{"compound": "gaseous AlMe(PH3)", "system": "name: methyl(phosphine)aluminium", "method": "ωB97M-V//ωB97X-D3(BJ)", "remark": "not checked against measurements; more diffuse functions might bind the anion more; the ion is at best metastable", "adiabatic electron affinity [eV]": -0.10, "anion vertical detachment energy [eV]": 0.17}